Q: What does DFT-r2SCAN give for VMnO3-II?
A: The cutoff MFP giving half of the total lattice thermal conductivity at 300 K by the BTE with the r2SCAN meta-GGA is 13.2 nm and the four-phonon contribution to the total scattering rate of heat-carrying phonons at 300 K (BTE, r2SCAN) is 13.0 %.